First-principles data

We ran r²SCAN50 on Cs2TlTiCl6 (space group R-3, No. 148) and found that its calculated HOMO-LUMO energy gap ΔE_HL is 6.771 eV and its largest local magnetic moment (spin contribution) is 0.904 μB.
When lanthanum-site cerium (Ce_{La}) (site 2 of 2) in SrLa2SnO6 (space group R3, No. 146) (1/8 substitution) is calculated with DFT-HSE06, the calculated HOMO-LUMO energy gap ΔE_HL is 2.653 eV, the net spin magnetic moment per cell is 1 μB and the largest local magnetic moment (spin contribution) is 0.976 μB.
When lead-site gold (Au_{Pb}) in PbZrO3 (space group Imma, No. 74) (1/8 substitution) is calculated with LC-ωPBE, the calculated HOMO-LUMO energy gap ΔE_HL is 4.744 eV, the net spin magnetic moment per cell is 1 μB and the largest local magnetic moment (spin contribution) is 0.493 μB.
We ran DFT-PBEsol on Ga2PAs (space group R3) and found that its calculated HOMO-LUMO energy gap ΔE_HL is 0.073 eV.
We ran mBEEF on silver-site platinum (Pt_{Ag}) in AgHg2AlTe4 (space group I-42m, No. 121) (1/4 substitution) and found that its calculated HOMO-LUMO energy gap ΔE_HL is 0.000 eV.
When MnTe2S6 (space group C2/m, No. 12) is calculated with r²SCAN+rVV10, the calculated HOMO-LUMO energy gap ΔE_HL is 0.000 eV.
We ran DFT-r2SCAN on a neutral yttrium vacancy (V_{Y}) in YTaO4 (space group Pmn21, No. 31) (24 atoms/cell) and found that its calculated HOMO-LUMO energy gap ΔE_HL is 1.315 eV.
When RbSnBi (space group P63mc, No. 186) is calculated with DFT (LDA), the calculated HOMO-LUMO energy gap ΔE_HL is 0.192 eV.
When In6Al2As7Sb (space group P3m1) is calculated with DFT-r2SCAN, the calculated HOMO-LUMO energy gap ΔE_HL is 0.000 eV.
When tin-site germanium (Ge_{Sn}) in antiperovskite Ba3SnO (1/7 substitution) is calculated with r²SCAN+D3(BJ)-ATM, the calculated HOMO-LUMO energy gap ΔE_HL is 0.000 eV.
When a neutral O vacancy (4-fold site) in Cs2U2O7 (space group C2/m) (33-atom cell) is calculated with DFT-HSE06, the calculated HOMO-LUMO energy gap ΔE_HL is 0.527 eV and the net spin magnetic moment per cell is 2 μB.
We ran DFT-HSE06 on a neutral silicon vacancy (V_{Si}) (site 3 of 12) in SnGe3Si12 (space group Cm, No. 8) (48 atoms/cell) (remark: doubtful: the moment doesn't fit the electron count, so bands are partly filled on this k-mesh) and found that its calculated HOMO-LUMO energy gap ΔE_HL is 0.000 eV, its net spin magnetic moment per cell is 1 μB and its largest local magnetic moment (spin contribution) is 0.159 μB.
When cadmium-site indium (In_{Cd}) in Mg2CdZnTe4 (space group I-42m, No. 121) (1/4 substitution) is calculated with PBEsol+D3(BJ), the calculated HOMO-LUMO energy gap ΔE_HL is 0.000 eV.
We ran DFT-r2SCAN on neutral antisite indium on the arsenic sublattice (In_{As}) (site 2 of 3) in In7As3Sb4 (space group Cm, No. 8) (42 atoms/cell) and found that its calculated HOMO-LUMO energy gap ΔE_HL is 0.000 eV.
When N substituting for O (6-fold site) in Ba3LaRu2O9 (space group P63/mmc) (1 in 18) is calculated with DFT-PBEsol, the calculated HOMO-LUMO energy gap ΔE_HL is 0.000 eV.
When Se substituting for Te (next to 1 Cd and 3 Zn) in Cd2Zn2S3Te (space group P3m1) (1 in 6) is calculated with DFT-HSE06, the calculated HOMO-LUMO energy gap ΔE_HL is 0.367 eV.
We ran DFT-PBEsol on neutral antisite selenium on the lead sublattice (Se_{Pb}) (site 5 of 7) in Pb7SnSe3Te5 (space group P1, No. 1) (32 atoms/cell) and found that its calculated HOMO-LUMO energy gap ΔE_HL is 0.050 eV.
We ran DFT-HSE06 on a neutral iron vacancy (V_{Fe}) in CaFeSbO5 (space group C2/c, No. 15) (32 atoms/cell) and found that its calculated HOMO-LUMO energy gap ΔE_HL is 1.276 eV, its net spin magnetic moment per cell is 6 μB and its largest local magnetic moment (spin contribution) is 3.955 μB.
When In4NP3 (space group Pmm2, No. 25) is calculated with mBEEF, the calculated HOMO-LUMO energy gap ΔE_HL is 0.000 eV.
We ran DD-RSH-CAM on strontium-site rubidium (Rb_{Sr}) (8-fold site) in Sr2GeO4 (space group P21/c, No. 14) (1/8 substitution) and found that its calculated HOMO-LUMO energy gap ΔE_HL is 4.820 eV, its net spin magnetic moment per cell is 1 μB and its largest local magnetic moment (spin contribution) is 0.498 μB.
When In2SbBi (space group I-42d, No. 122) is calculated with TPSS, the calculated HOMO-LUMO energy gap ΔE_HL is 0.000 eV.
We ran r²SCANh on a neutral bromine vacancy (V_{Br}) (5-fold site) in Na2SnBr4 (space group Cmmm, No. 65) (28 atoms/cell) and found that its calculated HOMO-LUMO energy gap ΔE_HL is 1.745 eV, its net spin magnetic moment per cell is 1 μB and its largest local magnetic moment (spin contribution) is 0.388 μB.
We ran DFT-r2SCAN on tin-site nickel (Ni_{Sn}) in kesterite Cu2ZnSnSe4 (space group I-4, No. 82) (1/5 substitution) and found that its calculated HOMO-LUMO energy gap ΔE_HL is 0.000 eV.
When tellurium-site rhodium (Rh_{Te}) (site 2 of 3) in monoclinic As2Te3 (1/18 substitution) is calculated with AK13, the calculated HOMO-LUMO energy gap ΔE_HL is 0.000 eV.
When mercury-site antimony (Sb_{Hg}) in Ag2HgSiS4 (space group I-42m, No. 121) (1/4 substitution) is calculated with DFT-HSE06, the calculated HOMO-LUMO energy gap ΔE_HL is 0.000 eV.
When scandium-site lead (Pb_{Sc}) in ScInGaN3 (space group P-3m1, No. 164) (1/8 substitution) is calculated with DFT (LDA), the calculated HOMO-LUMO energy gap ΔE_HL is 0.000 eV.
We ran DFT-HSE06 on arsenic-site germanium (Ge_{As}) (next to 4 In) in In3Ga2As2Sb3 (space group C2, No. 5) (1/6 substitution) and found that its calculated HOMO-LUMO energy gap ΔE_HL is 0.000 eV.
When In5AlN5As (space group P3m1, No. 156) is calculated with r²SCAN+D3(BJ)-ATM, the calculated HOMO-LUMO energy gap ΔE_HL is 0.000 eV.
When neutral antisite nickel on the iridium sublattice (Ni_{Ir}) in MgNi2IrO6 (space group R3, No. 146) (40 atoms/cell) is calculated with DFT-HSE06 (remark: doubtful), the calculated HOMO-LUMO energy gap ΔE_HL is 0.134 eV, the net spin magnetic moment per cell is 5 μB and the largest local magnetic moment (spin contribution) is 1.589 μB.
We ran DFT-HSE06 on lead-site rhodium (Rh_{Pb}) in tetragonal PbTiO3 (1/8 substitution) and found that its calculated HOMO-LUMO energy gap ΔE_HL is 2.155 eV, its net spin magnetic moment per cell is 1 μB and its largest local magnetic moment (spin contribution) is 0.840 μB.
When CuTa2O6 (space group Immm) is calculated with LC-ωPBE, the calculated HOMO-LUMO energy gap ΔE_HL is 8.043 eV and the largest local magnetic moment (spin contribution) is 0.754 μB.
We ran HSE06+D3(BJ) on oxygen-site phosphorus (P_{O}) (site 2 of 4) in BiIO4 (space group Pca21, No. 29) (1/16 substitution) and found that its calculated HOMO-LUMO energy gap ΔE_HL is 0.981 eV, its net spin magnetic moment per cell is 1 μB and its largest local magnetic moment (spin contribution) is 0.340 μB.